Within PBEsol on rescaled r²SCAN geometries, a free-standing 0.55 nm thick (0001) film of Pd2Si [P-62m] (3 atomic layers, both faces Pd/Si-terminated and cut 1.75 Å above the next Pd/Si layer) (remark: not checked against measurements) is found to have an excess energy with respect to bulk at 0 K with diamond-cubic silicon as the reference for surplus atoms of 0.526 eV per atom and a 0 K surface excess energy per nominal area with a diamond-cubic silicon reservoir for off-stoichiometric atoms of 1.65 J/m². Within RPBE on rescaled r²SCAN geometries, a free-standing 0.55 nm diameter [110] nanowire of Au [Fm-3m] (4 atoms per repeat) (remark: not checked against measurements) is found to have an excess energy with respect to bulk at 0 K of 0.565 eV per atom and an effective surface energy γ_eff at 0 K (excess energy per nominal area) of 0.69 J/m². Within DFT (r2SCAN), a free-standing wire, 1.5 nm across and running along [0001], of Os [P6₃/mmc] (54-atom repeat unit) (remark: not checked against measurements; magnetic here, unlike the bulk, perhaps spuriously) is found to have an excess energy with respect to bulk at 0 K of 0.955 eV per atom and an effective surface energy γ_eff at 0 K (excess energy per nominal area) of 4.07 J/m². A free-standing 2.32 nm thick (110) film of RuAl [Pm-3m] (11 atomic layers) was studied in DFT (r2SCAN) (remark: not checked against measurements; magnetic here, unlike the bulk, perhaps spuriously), where its excess energy with respect to bulk at 0 K equals 0.175 eV per atom and its effective surface energy γ_eff at 0 K (excess energy per nominal area) equals 2.45 J/m². A free-standing wire, 1.51 nm across and running along [110], of Ag [Fm3̄m] (30-atom repeat unit) was studied in RPBE on rescaled r²SCAN geometries (remark: not checked against measurements), where its excess energy with respect to bulk at 0 K equals 0.188 eV per atom and its effective surface energy γ_eff at 0 K (excess energy per nominal area) equals 0.62 J/m². A freestanding 0.71-nm-thick (110)-oriented thin film of CuAl₂ [I4/mcm] (atomic layers: 7, termination: Al on Cu (both surfaces), as-cut outer layer spacing: 0.77 Å) was studied in PBEsol on rescaled r²SCAN geometries (remark: not checked against measurements), where its formation energy per atom relative to the bulk compound at 0 K (chemical potential of excess atoms taken from copper metal) equals 0.281 eV per atom and its 0 K surface excess energy per nominal area with a metallic Cu reservoir for off-stoichiometric atoms equals 1.10 J/m². A free-standing 0.63 nm diameter [110] nanowire of Ta [Im-3m] (8 atoms per repeat) was studied in DFT (r2SCAN) (remark: not checked against measurements; magnetic here, unlike the bulk, perhaps spuriously), where its excess energy with respect to bulk at 0 K equals 2.068 eV per atom and its effective surface energy γ_eff at 0 K (excess energy per nominal area) equals 2.87 J/m². A freestanding 1.35-nm-thick (110)-oriented thin film of W [Im3̄m] (6 monolayers) was studied in RPBE on rescaled r²SCAN geometries (remark: not checked against measurements), where its excess energy with respect to bulk at 0 K equals 0.465 eV per atom and its effective surface energy γ_eff at 0 K (excess energy per nominal area) equals 3.09 J/m². Within PBEsol on rescaled r²SCAN geometries, a free-standing wire, 2.16 nm across and running along [100], of Al₃Sc [Pm3̄m] (Al₆₆Sc₂₂ per period, 88 atoms in total) (remark: not checked against measurements) is found to have an excess energy with respect to bulk at 0 K of 0.326 eV per atom and an effective surface energy γ_eff at 0 K (excess energy per nominal area) of 1.67 J/m². A free-standing wire, 0.81 nm across and running along [111], of Ir [Fm3̄m] (24-atom repeat unit) was studied in DFT (r2SCAN) (remark: not checked against measurements; magnetic here, unlike the bulk, perhaps spuriously), where its excess energy with respect to bulk at 0 K equals 1.426 eV per atom and its effective surface energy γ_eff at 0 K (excess energy per nominal area) equals 3.23 J/m². A free-standing wire, 1.2 nm across and running along [100], of PtAl [P2₁3] (Al₁₉Pt₁₉ per period, 38 atoms in total) was studied in RPBE on rescaled r²SCAN geometries (remark: not checked against measurements), where its excess energy with respect to bulk at 0 K equals 0.465 eV per atom and its effective surface energy γ_eff at 0 K (excess energy per nominal area) equals 1.50 J/m². Within PBEsol on rescaled r²SCAN geometries, a free-standing 0.7 nm thick (001) film of Ni2Si [Pnma] (12 atomic layers, both faces Ni-terminated and cut 0.64 Å above the next Si layer) (remark: not checked against measurements) is found to have an excess energy with respect to bulk at 0 K of 0.441 eV per atom and an effective surface energy γ_eff at 0 K (excess energy per nominal area) of 2.33 J/m². Within PBEsol on rescaled r²SCAN geometries, a freestanding 1.07-nm-thick (001)-oriented thin film of Al₃Ti [I4/mmm] (D022 structure, 5 atomic layers, both faces Al-terminated) (remark: not checked against measurements) is found to have a formation energy per atom relative to the bulk compound at 0 K (chemical potential of excess atoms taken from aluminum metal) of 0.253 eV per atom and a 0 K surface excess energy per nominal area with a metallic Al reservoir for off-stoichiometric atoms of 1.39 J/m². Within DFT (r2SCAN), a freestanding 0.43-nm-thick (0001)-oriented thin film of Ru [P6₃/mmc] (2 monolayers) (remark: not checked against measurements) is found to have an excess energy with respect to bulk at 0 K of 1.081 eV per atom and an effective surface energy γ_eff at 0 K (excess energy per nominal area) of 2.73 J/m². Within RPBE on rescaled r²SCAN geometries, a free-standing wire, 0.78 nm across and running along [100], of TaP [I4₁md] (Ta₅P₅ per period, 10 atoms in total) (remark: not checked against measurements) is found to have an excess energy with respect to bulk at 0 K of 0.942 eV per atom and an effective surface energy γ_eff at 0 K (excess energy per nominal area) of 1.83 J/m². Within PBEsol on rescaled r²SCAN geometries, a free-standing 0.66 nm thick (0001) film of NbSi2 [P6222] (3 atomic layers) (remark: not checked against measurements) is found to have an excess energy with respect to bulk at 0 K of 0.687 eV per atom and an effective surface energy γ_eff at 0 K (excess energy per nominal area) of 2.50 J/m². A freestanding 1.88-nm-thick (0001)-oriented thin film of TaN [P6̄m2] (13-atomic-layer slab with two Ta-terminated surfaces) was studied in RPBE on rescaled r²SCAN geometries (remark: not checked against measurements), where its formation energy per atom relative to the bulk compound at 0 K (chemical potential of excess atoms taken from tantalum metal) equals 0.216 eV per atom and its 0 K surface excess energy per nominal area with a metallic Ta reservoir for off-stoichiometric atoms equals 2.96 J/m². A free-standing wire, 1.53 nm across and running along [110], of IrAl [Pm3̄m] (Al₂₉Ir₂₉ per period, 58 atoms in total) was studied in DFT (r2SCAN) (remark: not checked against measurements; magnetic here, unlike the bulk, perhaps spuriously), where its excess energy with respect to bulk at 0 K equals 0.601 eV per atom and its effective surface energy γ_eff at 0 K (excess energy per nominal area) equals 2.75 J/m². Within r²SCAN on rescaled PBEsol geometries, a free-standing wire, 0.64 nm across and running along [110], of Pt [Fm3̄m] (6-atom repeat unit) (remark: not checked against measurements) is found to have an excess energy with respect to bulk at 0 K of 1.226 eV per atom and an effective surface energy γ_eff at 0 K (excess energy per nominal area) of 2.08 J/m². Within DFT (r2SCAN), a freestanding 1.17-nm-thick (001)-oriented thin film of TaAs [I4₁md] (asymmetric slab of 8 atomic layers, Ta-terminated top surface) (remark: not checked against measurements; magnetic here, unlike the bulk, perhaps spuriously) is found to have an excess energy with respect to bulk at 0 K of 0.408 eV per atom and an effective surface energy γ_eff at 0 K (excess energy per nominal area) of 2.20 J/m². A free-standing wire, 1.65 nm across and running along [110], of WSi₂ [I4/mmm] (W₂₄Si₄₈ per period, 72 atoms in total) was studied in RPBE on rescaled r²SCAN geometries (remark: not checked against measurements), where its excess energy with respect to bulk at 0 K equals 0.464 eV per atom and its effective surface energy γ_eff at 0 K (excess energy per nominal area) equals 2.23 J/m². Within DFT (r2SCAN), a freestanding 0.84-nm-thick (110)-oriented thin film of RhAl [Pm3̄m] (4 monolayers) (remark: not checked against measurements) is found to have an excess energy with respect to bulk at 0 K of 0.398 eV per atom and an effective surface energy γ_eff at 0 K (excess energy per nominal area) of 2.04 J/m². Within RPBE on rescaled r²SCAN geometries, a freestanding 1.17-nm-thick (100)-oriented thin film of NbP [I4₁md] (7 monolayers) (remark: not checked against measurements) is found to have an excess energy with respect to bulk at 0 K of 0.421 eV per atom and an effective surface energy γ_eff at 0 K (excess energy per nominal area) of 2.43 J/m². Within PBEsol on rescaled r²SCAN geometries, a freestanding 3-nm-thick (111)-oriented thin film of Mo [Im3̄m] (33 monolayers) (remark: not checked against measurements) is found to have an excess energy with respect to bulk at 0 K of 0.215 eV per atom and an effective surface energy γ_eff at 0 K (excess energy per nominal area) of 3.36 J/m². A free-standing wire, 0.44 nm across and running along [101̄0], of MoP [P6̄m2] (Mo₃P₃ per period, 6 atoms in total) was studied in DFT (r2SCAN) (remark: not checked against measurements; partly reconstructed from the ideal cut; magnetic here, unlike the bulk, perhaps spuriously), where its excess energy with respect to bulk at 0 K equals 1.720 eV per atom and its effective surface energy γ_eff at 0 K (excess energy per nominal area) equals 2.12 J/m². Within DFT (r2SCAN), a free-standing 0.98 nm diameter [111] nanowire of CoSi [P213] (54 atoms per repeat, as Co27Si27) (remark: not checked against measurements; partly reconstructed from the ideal cut; magnetic here, unlike the bulk, perhaps spuriously) is found to have an excess energy with respect to bulk at 0 K of 0.670 eV per atom and an effective surface energy γ_eff at 0 K (excess energy per nominal area) of 2.49 J/m². Within PBEsol on rescaled r²SCAN geometries, a freestanding 0.93-nm-thick (100)-oriented thin film of Mo₃Al [Pm3̄n] (7-layer slab, Al/Mo-terminated on both sides) (remark: not checked against measurements) is found to have a formation energy per atom relative to the bulk compound at 0 K (chemical potential of excess atoms taken from aluminum metal) of 0.569 eV per atom and a 0 K surface excess energy per nominal area with a metallic Al reservoir for off-stoichiometric atoms of 2.82 J/m². Within DFT (r2SCAN), a freestanding 0.87-nm-thick (111)-oriented thin film of TiSi₂ [Fddd] (a < b < c setting, 14 atomic planes, Si-terminated top and bottom, as-cut spacing of 0.28 Å to the next Si plane) (remark: not checked against measurements; partly reconstructed from the ideal cut) is found to have an excess energy with respect to bulk at 0 K with diamond-cubic silicon as the reference for surplus atoms of 0.400 eV per atom and a 0 K surface excess energy per nominal area with a diamond-cubic silicon reservoir for off-stoichiometric atoms of 1.99 J/m². Within RPBE on rescaled r²SCAN geometries, a freestanding 2.32-nm-thick (100)-oriented thin film of Cu [Fm3̄m] (13 monolayers) (remark: not checked against measurements) is found to have an excess energy with respect to bulk at 0 K of 0.079 eV per atom and an effective surface energy γ_eff at 0 K (excess energy per nominal area) of 1.22 J/m². A free-standing wire, 0.79 nm across and running along [100], of NiAl [Pm3̄m] (Al₆Ni₆ per period, 12 atoms in total) was studied in RPBE on rescaled r²SCAN geometries (remark: not checked against measurements), where its excess energy with respect to bulk at 0 K equals 0.707 eV per atom and its effective surface energy γ_eff at 0 K (excess energy per nominal area) equals 1.84 J/m². Within DFT (r2SCAN), a freestanding 0.79-nm-thick (001)-oriented thin film of Mo₂N [I4₁/amd] (12 monolayers) (remark: not checked against measurements) is found to have an excess energy with respect to bulk at 0 K of 0.336 eV per atom and an effective surface energy γ_eff at 0 K (excess energy per nominal area) of 1.78 J/m². Within PBEsol on rescaled r²SCAN geometries, a free-standing 0.66 nm thick (111) film of Rh [Fm-3m] (3 atomic layers) (remark: not checked against measurements) is found to have an excess energy with respect to bulk at 0 K of 0.618 eV per atom and an effective surface energy γ_eff at 0 K (excess energy per nominal area) of 2.40 J/m².